Relaxed structures from a DFT study of an adlayer of NH2 on Al/Cu-terminated η2-CuAl(001) (axes b < c < a)

They can include metastable forms and reference structures, such as a clean host or a free molecule. Learned potentials proposed many of the starting structures, and made any amorphous part.

A slab (Al60Cu55H30N15), relaxed in rev-vdW-DF2 with the first 80 atoms held:
160
Lattice="11.861 0 0 -5.7262 10.3872 0 0 0 27.5" pbc="T T F"
Al 3.222 1.439 6
Cu 5.719 1.651 6.026
Al -0.295 3.516 6
Cu 2.202 3.728 6.026
Al 8.048 5.594 6
Cu -1.315 5.806 6.026
Al 4.531 7.671 6
Cu 7.028 7.883 6.026
Al 1.013 9.749 6
Cu 3.511 9.961 6.026
Al 8.217 1.863 6.053
Al 4.699 3.94 6.053
Al 1.182 6.018 6.053
Al -2.335 8.095 6.053
Al 6.008 10.173 6.053
Cu 1.074 1.818 7.314
Cu 9.417 3.895 7.314
Cu 5.9 5.973 7.314
Cu 2.382 8.05 7.314
Cu -1.135 10.128 7.314
Cu 10.333 1.429 7.399
Cu 6.815 3.507 7.399
Cu 3.298 5.584 7.399
Cu -0.219 7.662 7.399
Cu -3.737 9.739 7.399
Al 5.745 1.694 8.638
Al 2.228 3.772 8.638
Al -1.29 5.849 8.638
Al 7.054 7.926 8.638
Al 3.536 10.004 8.638
Al 2.954 0.985 8.86
Al -0.563 3.063 8.86
Al 7.78 5.14 8.86
Al 4.263 7.217 8.86
Al 0.745 9.295 8.86
Al 0.163 0.276 9.083
Al 8.507 2.353 9.083
Al 4.989 4.431 9.083
Al 1.472 6.508 9.083
Al -2.046 8.586 9.083
Cu 7.436 0.541 10.321
Cu 3.919 2.618 10.321
Cu 0.401 4.696 10.321
Cu -3.116 6.773 10.321
Cu 5.227 8.851 10.321
Cu 4.834 0.152 10.406
Cu 1.317 2.229 10.406
Cu -2.201 4.307 10.406
Cu 6.143 6.384 10.406
Cu 2.625 8.462 10.406
Al 9.552 0.107 11.668
Cu 0.189 0.319 11.694
Al 2.686 0.531 11.72
Al 6.035 2.185 11.668
Cu 8.532 2.397 11.694
Al -0.832 2.608 11.72
Al 2.517 4.262 11.668
Cu 5.015 4.474 11.694
Al 7.512 4.686 11.72
Al -1 6.34 11.668
Cu 1.497 6.551 11.694
Al 3.995 6.763 11.72
Al -4.518 8.417 11.668
Cu -2.02 8.629 11.694
Al 0.477 8.841 11.72
Cu 7.404 0.486 12.982
Cu 3.886 2.564 12.982
Cu 0.369 4.641 12.982
Cu -3.148 6.718 12.982
Cu 5.195 8.796 12.982
Cu 4.802 0.097 13.067
Cu 1.284 2.175 13.067
Cu -2.233 4.252 13.067
Cu 6.111 6.33 13.067
Cu 2.593 8.407 13.067
Al 0.214 0.362 14.305
Al 8.557 2.44 14.305
Al 5.04 4.517 14.305
Al 1.523 6.595 14.305
Al -1.995 8.672 14.305
Al 5.737 1.786 14.534
Al 2.297 3.827 14.507
Al -1.275 5.891 14.542
Al 3.507 9.976 14.597
Al 2.958 1.065 14.699
Al 4.236 7.237 14.706
Al 7.023 7.863 14.705
Al -0.467 3.077 14.802
Al 7.845 5.173 14.774
Al 0.749 9.322 14.816
Cu 10.213 1.284 15.907
Cu 0.602 5.062 15.949
Cu -3.815 9.632 15.92
Cu 7.588 0.936 16.016
Cu 6.803 3.378 15.986
Cu 5.428 9.245 16.012
Cu 3.212 5.394 16.062
Cu -0.319 7.511 16.085
Cu 4.213 3.063 16.164
Cu -2.927 7.165 16.22
Cu 1.709 3.041 16.8
Cu 4.284 7.377 17.092
Al 0.481 0.89 17.216
Cu 3.048 1.099 17.173
Al 8.932 2.982 17.256
Cu 7.623 5.379 17.348
Cu 1.082 9.349 17.305
Al 1.677 6.788 17.421
Al 5.503 1.302 17.471
H -0.57 3.635 17.481
Al -1.414 5.9 17.622
Al -1.933 9.185 17.671
N -1.416 4.019 17.954
Al 9.613 0.448 18.129
Al 4.485 4.992 18.188
H -4.205 9.05 18.426
N 6.304 4.638 18.68
N 2.732 9.473 18.71
H 6.491 3.634 18.811
H 3.244 8.594 18.845
N -0.418 9.094 18.841
N 11.387 0.502 18.932
H -1.257 3.765 18.94
N 8.784 2.014 18.956
N 4.576 6.797 18.978
N -3.397 8.748 18.992
H 7.782 1.935 19.221
Al -3.532 6.883 19.21
H -0.006 8.21 19.153
N 5.922 1.718 19.286
Al 2.236 2.525 19.319
N 1.56 6.496 19.305
H 5.98 10.05 19.428
N 3.364 4.121 19.54
H 5.435 7.018 19.497
H -0.313 1.314 19.565
H 6.407 5.085 19.602
H 0.702 6.042 19.621
N -1.686 6.336 19.555
H 3.796 6.887 19.635
H 2.288 9.701 19.608
H -0.402 9.756 19.622
H 2.683 4.904 19.687
H 5.182 2.196 19.807
H 9.29 2.391 19.764
H -3.344 9.424 19.777
H 6.247 0.961 19.894
H 1.716 7.282 19.944
H -1.204 7.119 20.008
N 0.61 3.005 20.212
H 0.462 4.018 20.224
H -1.631 5.538 20.196
H 3.716 0.746 20.329
N 2.783 1.139 20.447
H 3.873 4.053 20.433
N 7.314 6.632 20.734
H 0.633 2.733 21.202
H 7.348 5.803 21.328
H 7.195 7.441 21.346
H 2.623 1.261 21.452

A slab (Al60Cu55H30N15), relaxed in rev-vdW-DF2 with the first 80 atoms held:
160
Lattice="11.861 0 0 -5.7262 10.3872 0 0 0 27.5" pbc="T T F"
Al 3.222 1.439 6
Cu 5.719 1.651 6.026
Al -0.295 3.516 6
Cu 2.202 3.728 6.026
Al 8.048 5.594 6
Cu -1.315 5.806 6.026
Al 4.531 7.671 6
Cu 7.028 7.883 6.026
Al 1.013 9.749 6
Cu 3.511 9.961 6.026
Al 8.217 1.863 6.053
Al 4.699 3.94 6.053
Al 1.182 6.018 6.053
Al -2.335 8.095 6.053
Al 6.008 10.173 6.053
Cu 1.074 1.818 7.314
Cu 9.417 3.895 7.314
Cu 5.9 5.973 7.314
Cu 2.382 8.05 7.314
Cu -1.135 10.128 7.314
Cu 10.333 1.429 7.399
Cu 6.815 3.507 7.399
Cu 3.298 5.584 7.399
Cu -0.219 7.662 7.399
Cu -3.737 9.739 7.399
Al 5.745 1.694 8.638
Al 2.228 3.772 8.638
Al -1.29 5.849 8.638
Al 7.054 7.926 8.638
Al 3.536 10.004 8.638
Al 2.954 0.985 8.86
Al -0.563 3.063 8.86
Al 7.78 5.14 8.86
Al 4.263 7.217 8.86
Al 0.745 9.295 8.86
Al 0.163 0.276 9.083
Al 8.507 2.353 9.083
Al 4.989 4.431 9.083
Al 1.472 6.508 9.083
Al -2.046 8.586 9.083
Cu 7.436 0.541 10.321
Cu 3.919 2.618 10.321
Cu 0.401 4.696 10.321
Cu -3.116 6.773 10.321
Cu 5.227 8.851 10.321
Cu 4.834 0.152 10.406
Cu 1.317 2.229 10.406
Cu -2.201 4.307 10.406
Cu 6.143 6.384 10.406
Cu 2.625 8.462 10.406
Al 9.552 0.107 11.668
Cu 0.189 0.319 11.694
Al 2.686 0.531 11.72
Al 6.035 2.185 11.668
Cu 8.532 2.397 11.694
Al -0.832 2.608 11.72
Al 2.517 4.262 11.668
Cu 5.015 4.474 11.694
Al 7.512 4.686 11.72
Al -1 6.34 11.668
Cu 1.497 6.551 11.694
Al 3.995 6.763 11.72
Al -4.518 8.417 11.668
Cu -2.02 8.629 11.694
Al 0.477 8.841 11.72
Cu 7.404 0.486 12.982
Cu 3.886 2.564 12.982
Cu 0.369 4.641 12.982
Cu -3.148 6.718 12.982
Cu 5.195 8.796 12.982
Cu 4.802 0.097 13.067
Cu 1.284 2.175 13.067
Cu -2.233 4.252 13.067
Cu 6.111 6.33 13.067
Cu 2.593 8.407 13.067
Al 0.214 0.362 14.305
Al 8.557 2.44 14.305
Al 5.04 4.517 14.305
Al 1.523 6.595 14.305
Al -1.995 8.672 14.305
Al 5.715 1.734 14.577
Al 2.198 3.812 14.577
Al -1.32 5.889 14.577
Al 7.024 7.966 14.577
Al 3.506 10.044 14.577
Al 2.95 1.038 14.707
Al -0.567 3.116 14.707
Al 7.776 5.193 14.707
Al 4.259 7.27 14.707
Al 0.741 9.348 14.707
Cu 10.334 1.266 15.955
Cu 6.817 3.344 15.955
Cu 3.299 5.421 15.955
Cu -0.218 7.499 15.955
Cu -3.735 9.576 15.955
Cu 7.629 0.928 16.105
Cu 4.111 3.005 16.105
Cu 0.594 5.083 16.105
Cu -2.924 7.16 16.105
Cu 5.42 9.238 16.105
Cu 3.289 0.991 17.12
Cu -0.229 3.069 17.121
Cu 8.114 5.146 17.121
Cu 4.597 7.223 17.121
Cu 1.079 9.301 17.121
Al 0.605 0.466 17.534
Al 8.948 2.544 17.534
Al 5.431 4.621 17.534
Al 1.913 6.699 17.534
Al -1.604 8.775 17.535
Al 5.862 1.646 17.851
Al 2.344 3.725 17.851
Al -1.174 5.801 17.851
Al 7.17 7.879 17.851
Al 3.652 9.957 17.851
N 0.157 1.934 18.692
N 8.5 4.011 18.693
N 4.983 6.088 18.693
N 1.465 8.166 18.693
N -2.051 10.243 18.693
N 9.007 1.18 18.915
N 5.49 3.257 18.915
N 1.972 5.335 18.916
N -1.545 7.412 18.915
N -5.063 9.49 18.915
H -0.656 1.668 19.249
H 7.686 3.745 19.249
H 4.169 5.823 19.249
H 0.652 7.9 19.249
H -2.865 9.979 19.249
H 4.456 0.113 19.318
H 8.028 1.073 19.285
H 0.938 2.19 19.317
H 4.51 3.15 19.284
H 9.281 4.267 19.318
H 0.993 5.228 19.285
H 5.764 6.345 19.318
H -2.525 7.304 19.284
H 2.246 8.422 19.318
H 5.819 9.383 19.285
N 6.256 0.746 19.49
N 2.738 2.823 19.489
N -0.779 4.9 19.49
N 7.564 6.978 19.49
N 4.047 9.055 19.49
H 2.979 1.838 19.606
H -0.539 3.915 19.608
H 7.804 5.992 19.608
H 4.287 8.07 19.607
H 0.771 10.148 19.608
H 9.583 1.341 19.752
H 6.064 3.418 19.752
H 2.547 5.496 19.753
H -0.97 7.573 19.752
H -4.487 9.65 19.753
H 5.96 1.144 20.385
H 2.442 3.221 20.384
H -1.077 5.298 20.385
H 7.267 7.376 20.385
H 3.75 9.453 20.384
